| Compound | Symmetry | System | Method | Remark | Result |
|---|---|---|---|---|---|
| surface reaction Hf(CH3)(ads) + H(ads) → Hf(ads) + CH4(ads) on Hf/N-terminated HfN(100) | - | - | harmonic transition-state theory on optB88-vdW//rev-vdW-DF2 | the same calculation in rev-vdW-DF2 missed its lab check on barriers; the saddle is only one stage's, and another may be higher; a lower minimum lies just before the saddle; DFT didn't follow the whole path | lg(kf/s⁻¹) at 200 °C, site-normalised, unit coverages -0.1; lg(kf/s⁻¹) at 300 °C, site-normalised, unit coverages 2.4; lg(kf/s⁻¹) at 400 °C, site-normalised, unit coverages 4.1 |
| amorphous In-Ga-Zn oxide (In:Ga:Zn = 2:3:1) | - | In atom (with a share of the trapped electrons; neighbours O at 2.14, 2.15, 2.18 and 2.19 Å; nearest metal Ga at 2.68 Å; 1.75 Å from the defect) at an O vacancy (charge 0; the missing O was bonded to 1 In and 2 Ga; nearest metals Ga at 1.6 Å, In at 1.7 Å, Ga at 2.2 Å, Zn at 2.9 Å and In at 3.1 Å) | DFT (r2SCAN) | such values missed their lab check, which had only other elements; a learned potential made the glass | QCC C_Q for In-115 216 MHz; EFG tensor asymmetry 0.73 |
| gaseous SiHFClI | - | name: chlorofluoroiodosilane | G0W0@ωB97X-D3(BJ)//ωB97X-D3(BJ) | - | ionization energy of occupied level 7, counted from the highest, degenerate levels grouped 16.7 eV; ionization energy of occupied level 8, counted from the highest, degenerate levels grouped 16.8 eV; ionization energy of occupied level 9, counted from the highest, degenerate levels grouped 19.2 eV |
| ZnSnO3 with an amorphous structure | - | reaction Sn-O + H2O → Sn-OH + H-O of one molecule with one Sn-O bond, at one 2.29 Å bond picked for a low product, with the attacked Sn bonded to 6 O, and the leaving O to 2 Zn and 2 Sn at angles of 97°, 102° and 133° to the bond, at the transition state | r2SCAN+rVV10 | a learned potential made the glass; other bonds change too; the attacked bond doesn't fully break | imaginary frequency ωi of the unstable mode in an otherwise rigid glass 683 1/cm; Sn(attacked)–O(leaving) distance 2.29 Å; Sn(attacked)–O(molecule) distance 2.27 Å; O(molecule)–H(transferred) distance 1.23 Å; internuclear distance r from the migrating H to the leaving-group O 1.18 Å |
| AsGa | - | W_Ga center, charge 0, spin 1/2, about D2d symmetry, nucleus: Ga with 4 As at 2.45 to 2.47 Å, 4.02 Å from the atom with the most spin, mean of 4 alike | DD-PBE0 on HSE06 geometries | the ground state is unsure | atomic spin population (Voronoi partitioning) 0.024 electrons |
| Ga dangling bond with two Sb and one O back-bond near the Al2O3/Ga-terminated GaSb(001) interface | - | 0.0 Å into the GaSb from interface 1, the upper cation-terminated (001) face of GaSb against Al2O3, Fermi level at the VBM of GaSb, against H2 molecules | hybrid DFT (HSE06) | one site in one model; not checked against measurements | formation energy in charge state +1, referenced to the H-passivated site 0.18 eV; formation energy in charge state 0, referenced to the H-passivated site 0.63 eV; formation energy in charge state -1, referenced to the H-passivated site 0.92 eV |
| amorphous InGaZnO4 surface model (OH coverage = 6.9 nm⁻²) | - | band of the O-H stretch of OH bonded to Al and In (one mode per cell) at the reacting site before the step O-H* + O-AlMe2* → (O)2AlMe* + CH4 (earlier: AlMe3 monomer binds at O-H and loses Me as CH4), supercell cross-section 1.2 nm² | rev-vdW-DF2 | one small patch, and a learned potential made the glass | mean internuclear distance r of the bonds taking part in the stretch 0.971 Å |
| amorphous SiO2 with 4.1 OH per nm² | - | band of the bend of OH bonded to Si (mixed with the motion of the slab's own bonds; the 3rd highest in wavenumber of 3 such; one mode per cell) at the reacting site before the step O-H* + Si(nPr)(OMe)3 → O-Si(OMe)3* + C3H8, 1.5 nm² cell | rev-vdW-DF2 | such values missed their lab check in r2SCAN+rVV10; one small patch, and a learned potential made the glass; less sure, as it couples to atoms that were held | wave number (harmonic) 818 1/cm |
| Ti5Si3 | P63/mcm | Hf migration by the vacancy mechanism, on Ti's site, paired with a vacancy of Ti | RPBE on r2SCAN geometries | the same calculation in r2SCAN missed its lab check; a structure wasn't relaxed in its final electronic state | activation energy of diffusion at a fixed vacancy concentration 2.71 eV |
| Zr–O bond cleavage in Zr(OH)3-OZr(OH)3 (a cluster model of ZrO2) by H3PO4 in aqueous solution | - | 4 additional explicit H₂O, etchant at 1 mol L⁻¹, path starting with binding of the new group at the metal center | r2SCAN-D4/SMD//B3LYP-D4 | this method missed its lab check; a lower path may exist; the metal has fewer neighbors than in many solids, so may react far more easily than its film; the metal may hold too few waters; ωB97M-V's barriers on metals are below measured ones; forms with a further bridge, which can be much lower, were left out | ΔG‡(25 °C, largest rise from reactants or any earlier minimum, incl. off-path) 55.3 kJ/mol; log10 of the Eyring rate constant per bond (s⁻¹) at 25 °C and 1 M etchant 3.1 |
| slab model of the orthorhombic Pca21 HfO2 (111) surface (free-standing, 6 cation layers) | - | polarization along c, 1 OH⁻ added on the face P points toward and 1 H⁺ on the face it points away from, 2 Al replacing Hf with 1 O vacancy per 45 Å² cell, dopants in the first cation layer of the face P points away from | one-shot HSE06 on r2SCAN+rVV10 orbitals and geometries | not checked against measurements; includes a lasting rearrangement of the host; sensitive to the arrangement of H; the k-mesh can miss a band edge | ionization energy at the positive polar face 7.29 eV; ionization potential of the negatively polarized surface 7.68 eV; depth of the conduction band minimum below the vacuum level of the positive polar face 1.91 eV; electron affinity of the negative polar surface 2.30 eV; theoretical band gap (counting any surface states) 5.38 eV |
| amorphous In-Ga-Zn-O (In:Ga:Zn = 3:2:1) | - | O atom (neighbours Ga at 1.81 Å (which has 4 O), Zn at 2.05 Å (5 O), In at 2.38 Å (6 O)), quenched sample no. 2, free of defects, convolved with a 1 eV broadening function, energies calibrated on the observed peak of ZnO | r2SCAN with half a core hole | such values missed their lab check; a learned potential made the glass | oxygen K-edge XAS onset (0.25 Mb cross-section threshold) 531.79 eV; O K-edge XAS intensity-weighted average energy (IWAE, 528–548 eV) 538.46 eV; O K-edge XANES peak energy (peak 1 of 3) 534.9 eV; position of the 2nd of 3 oxygen K-edge absorption peaks 539.6 eV; O K-edge photoabsorption peak location (no. 3 of 3) 545.4 eV |
| Si2Ti | Cmcm | N_i diffusion, highest-energy TS for 3D migration, N neighbors: 2 Si | DFT (r2SCAN) | - | vibrational quantum of N for the lower of two modes orthogonal to the reaction coordinate (rigid host) 45 meV; higher vibrational energy ħω of N perpendicular to the migration path (host atoms fixed) 122 meV |
| an O vacancy near the interface of SiO2 on Si(111) | - | 2.4 Å into the amorphous SiO2 from interface 1, at a site bonded to 2 Si | HISS | one site in one model; one charge is only metastable; the carrier is trapped on other atoms nearby; its rebonding leaves an atom further out short of a bond; the same calculation in HSE06 missed its lab check | thermodynamic transition level ε(+1/0) relative to the Si valence band maximum -0.41 eV |
| bare SnO2 rutile (110) surface | - | surface O atom (bonded to 2 Sn, and to Si of the adsorbate; level with the adsorbate-free surface's top heavy atom) beside reacted SiMe3Cl (split into C3H9Si (on O) and Cl (on Sn)), θ = 0.78 nm⁻² | r2SCAN on r2SCAN+rVV10 geometries | other products may be lower | Bader effective charge of oxygen in the ground state -1.45 e; Q_Bader of O (final state, incl. core-hole charge) -0.88 e |
| non-crystalline In-Ga oxide of metal composition In:Ga = 3:1 | - | O atom (bonded to 2 In and 2 Ga; 2.28 Å from the defect) at an O vacancy (charge +2; the missing O was bonded to 3 In and 1 Ga; nearest metals In at 2.2 Å, Ga at 2.2 Å, In at 2.3 Å, In at 2.5 Å and In at 3.3 Å) | LAK on r2SCAN geometries | such values missed their lab check; a learned potential made the glass; the structure isn't a minimum in HSE06 | ¹⁷O quadrupole coupling constant (C_Q) 2.08 MHz |
| PtAl2 | Fm-3m | Si migration by the vacancy mechanism, on Al's site, paired with a vacancy of Al | RPBE on r2SCAN geometries | not checked against measurements | vacancy–solute binding energy, positive for attraction 0.11 eV |
| non-crystalline In-Ga oxide of metal composition In:Ga = 1:5 | - | Ga atom (bonded to 4 O; 3.77 Å from the defect) at an O vacancy (charge +2; the missing O was bonded to 3 Ga; nearest metals Ga at 1.7 Å, Ga at 2.1 Å, Ga at 2.2 Å, Ga at 2.5 Å and Ga at 3.3 Å) | DFT (r2SCAN) | not checked against measurements; a learned potential made the glass; without the cell's charged background, about 0.2 eV higher per unit of positive charge; with the core hole its sign may differ | initial-state contribution to the Ga 1s binding energy shift from the average over Ga atoms in the defect-free film -0.25 eV; Ga 1s binding energy shift in the initial-state approximation, relative to the same atom without the defect -0.04 eV |
| hydroxylated (0001) face of La2O3 in the hexagonal phase with an areal density of 10.0 OH per nm² | - | band of the bend of OH bonded to two La (mixed with the bend of OH bonded to three La; the 3rd highest in wavenumber of 3 such; one mode per cell) at the reacting site before the step O-H* + HfCl4 → O-HfCl3* + HCl, supercell cross-section 1.2 nm² | DFT (PBEsol) | such values missed their lab check in r2SCAN+rVV10; one of several forms of this termination | wave number (harmonic) 482 1/cm |
| solid Ru(thd)3 | - | hypothetical C2/c molecular crystal with the packing of its Sc counterpart, primitive cell with Z = 4, disorder represented by an ordered model | r2SCAN-D4//rev-vdW-DF2 | the same calculation in rev-vdW-DF2 missed its lab check on differences between like compounds | ΔE_sub (static, no vibrations) 133.4 kJ/mol; molar enthalpy of sublimation at T = 298 K, taken as the electronic sublimation energy minus 2RT 128.5 kJ/mol; ΔE_disp (D4 part of the static sublimation energy) 106.2 kJ/mol |
| non-crystalline Ga-Zn oxide of metal composition Ga:Zn = 1:5 | - | Zn atom (bonded to 4 O; 3.79 Å from the defect) at an O vacancy holding one H (charge -1; as H on metal; the missing O was bonded to 4 Zn; nearest metals Zn at 1.9 Å, Zn at 2.0 Å, Zn at 2.1 Å, Zn at 2.2 Å and Zn at 3.4 Å) | DFT (r2SCAN) | not checked against measurements; a learned potential made the glass; it may ionize in a larger cell; metals trap two of the electrons, and in HSE06 such forms are almost never as stable as charge +1; without the cell's charged background, about 0.2 eV higher per unit of positive charge; with the core hole its sign may differ | initial-state contribution to the Zn 1s binding energy shift from the average over Zn atoms in the defect-free film 0.07 eV; Zn 1s binding energy shift in the initial-state approximation, relative to the same atom without the defect 0.23 eV |
| reaction Ir(MeCp)(chd)* + O* → Ir(cyclo[CH2CHCHCHCHCH])(MeCp)* + OH* on Ir(100) | - | chd: 1,3-cyclohexadiene | harmonic transition-state theory on rev-vdW-DF2 | this method missed its lab check on barriers; an adsorbate's ring lies on the surface, and has nearly left its metal; DFT didn't follow the whole path | lg(kf/s⁻¹) at 200 °C, site-normalised, unit coverages 7.4; lg(kf/s⁻¹) at 300 °C, site-normalised, unit coverages 8.3; lg(kf/s⁻¹) at 400 °C, site-normalised, unit coverages 8.9 |
| O vacancy near the a-Al2O3/ZnO(11-20) interface | - | interface 1, 2.3 Å into ZnO, 4×Zn coordination | TASK | one site in one model; a metastable level in HSE06; the same calculation in HSE06 missed its lab check | E(+2/+1) − EV, with EV of ZnO 1.51 eV; E(+1/0) − EV, with EV of ZnO 0.86 eV |
| gaseous Ni(MeCp)(OH) | - | name: hydroxo(methylcyclopentadienyl)nickel | G0W0@ωB97X-D3(BJ)//ωB97X-D3(BJ) | not checked against measurements | ionization energy of occupied level 25, counted from the highest, degenerate levels grouped 17.1 eV; ionization energy of occupied level 26, counted from the highest, degenerate levels grouped 18.1 eV; ionization energy of occupied level 27, counted from the highest, degenerate levels grouped 18.4 eV; ionization energy of occupied level 28, counted from the highest, degenerate levels grouped 21.7 eV; ionization energy of occupied level 29, counted from the highest, degenerate levels grouped 22.8 eV; ionization energy of occupied level 30, counted from the highest, degenerate levels grouped 24.2 eV |